r2SCAN meta-GGA gives Zn solute at the bcc Mo Σ7 (321)[-111] STGB (dopant on Mo site, 5.38 dopant atoms/nm²) a minimum Zn-Mo distance of 2.49 Å, a shortest Zn–Zn interatomic distance of 2.73 Å, a Bader charge of the Zn solute of -0.36 e and an expansion normal to the boundary relative to the clean boundary of -0.19 Å.